First-principles data

Compound & Symmetry & Case & Method & Remark & Result \\
\hline
ordered Ge$_{0.7}$Si$_{0.3}$ & R3m & - & DFT (PBE) & doubtful: it includes the strain energy of another functional's geometry & formation energy from the elements 0.04 eV per atom \\
BaMg$_{2}$ & P6$_{3}$/mmc & - & DFT-LDA & - & lowest zone-centre optic mode frequency (negative when imaginary) 49.47 1/cm \\
Eu$_{3}$GaO & Pm$\bar{3}$m & +3% uniaxial strain along [111] & r²SCAN+rVV10 & - & magnetic moment 4.23 Bohr magnetons per atom \\
C54 titanium disilicide & Fddd & +1.5% biaxial strain in the (010) plane & SevenNet-l3i5 (machine-learned potential) & - & elastic strain energy 6.250 meV/atom; mean in-plane stress σ$_{∥}$ (positive = tensile) 4.545 GPa \\